DFT results

| Compound | Symmetry | System | Theory | Volume [Å³/atom] |
|---|---|---|---|---|
| Al2Zr4CN | P-3m1 | - | PET-OMat-S (machine-learned potential) | 17.0 |
| NbWTi2O8 | P2/m | -1% biaxial strain in the (010) plane | PET-OMAD-S (machine-learned potential) | 10.8 |